Simulation summary

We ran PBE on KScSn2O6 in Pmm2 and found that its effective mass of electrons is 0.29 m_e. When YGaO3 in R-3c is calculated with PBE, the effective mass of electrons is 0.50 m_e. We ran RPBE on BiGaO3 in P6_3/mmc and found that its effective mass of electrons is 0.32 m_e. We ran rev-vdW-DF2 on NiBr2 (nickelous bromide) in R-3m (remark: doubtful) and found that its effective mass of electrons is 0.81 m_e. When GaAlO3 in R3m (-2% isotropic strain within the (0001) plane) is calculated with PBEsol, the effective mass of electrons is 0.35 m_e. When CsScCl4 in R-3m is calculated with PBEsol (remark: doubtful), the effective mass of electrons is 2.74 m_e. When TaSb2PO10 in Amm2 is calculated with PBEsol, the effective mass of electrons is 0.48 m_e. We ran PBE+D3(BJ) on HfSnS4 in P-3m1 and found that its effective mass of electrons is 0.45 m_e. When Li2CdSiO4 in C2/m (+1.2% isotropic strain within the (001) plane) is calculated with PBE, the effective mass of electrons is 0.41 m_e. When BaPbF2I2 in R-3m is calculated with RPBE, the effective mass of electrons is 0.74 m_e. We ran LDA on ordered Ga0.625Al0.375S in P3m1 and found that its effective mass of electrons is 0.60 m_e. We ran RPBE on MgSr2TeO6 in Fm-3m (in the unit cell of MgBa2TeO6) and found that its effective mass of electrons is 0.35 m_e. We ran RPBE on In4GaAlP6 in P3m1 and found that its effective mass of electrons is 0.15 m_e. We ran r2SCAN on TiSiC2 in P3m1 (remark: doubtful) and found that its effective mass of electrons is 0.93 m_e. When InTe (indium(II) telluride) in P-6m2 (-1.5% isotropic strain within the (0001) plane) is calculated with PBE+D4 (remark: doubtful), the effective mass of electrons is 0.07 m_e. Experimentally, unstrained InTe (tetragonal, I4/mcm) has an electron mass of 0.09 m_e. When PbSiO3 (lead(II) metasilicate) in Pm-3m (+0.8% isotropic strain within the (111) plane) is calculated with PBE, the effective mass of electrons is 0.27 m_e. We ran LDA on La2ScAlO6 in P4/mmm and found that its effective mass of electrons is 0.56 m_e. We ran r2SCAN on NaLaTi2O6 in P4/mmm (remark: doubtful) and found that its effective mass of electrons is 0.62 m_e. We ran PBE on CdLa2P2Te in P-6m2 and found that its effective mass of electrons is 0.64 m_e. We ran PBE+D3(BJ) on Cd7S3Se2Te2 in Imm2 (+1% (010) biaxial strain, out-of-plane dimension fixed) and found that its effective mass of electrons is 0.07 m_e. When CaPdBr6 in R-3 is calculated with RPBE (remark: doubtful), the effective mass of electrons is 3.04 m_e. We ran PBEsol on Ba2LaNbO6 in C2/m (-2.4% (010) biaxial strain, out-of-plane dimension fixed) and found that its effective mass of electrons is 0.76 m_e. When MgHgZnTe3 in Imm2 (-1% uniaxial strain along [010]) is calculated with PBEsol+U, the effective mass of electrons is 0.07 m_e. We ran TPSS on ordered Hg0.5Zn0.5S in P6_3mc and found that its effective mass of electrons is 0.08 m_e. When Y2O2Se in P-3m1 (+2% uniaxial strain along [0001]) is calculated with PBE, the effective mass of electrons is 0.64 m_e. We ran PBEsol on SiGe in R-3m (-0.75% biaxial strain in the (0001) plane) (remark: doubtful: the gap is so narrow that the bands may be inverted) and found that its effective mass of electrons is 0.26 m_e. We ran LDA on ordered Ge1.5Si1.5N4 in R3 (+0.8% isotropic strain within the (0001) plane) and found that its effective mass of electrons is 0.40 m_e. When Mg2Cd6S3Se5 in Cm (+2% biaxial strain in the (001) plane) is calculated with r2SCAN, the effective mass of electrons is 0.15 m_e. When ordered Hf0.5Zr0.5GeO4 in C2/m (in the unit cell of HfZrTi2O8) is calculated with r2SCAN+D3(BJ) (remark: doubtful), the effective mass of electrons is 0.84 m_e. When Cd2AlNbS6 in R3 (-0.75% isotropic strain within the (11-20) plane) is calculated with PBE, the effective mass of electrons is 0.33 m_e. When ordered MgSn0.5Ge0.5O3 in R3 is calculated with PBE, the effective mass of electrons is 0.30 m_e. We ran LDA on cubic potassium hexachlorotellurate(IV) (at p = 2 GPa) and found that its effective mass of electrons is 0.37 m_e.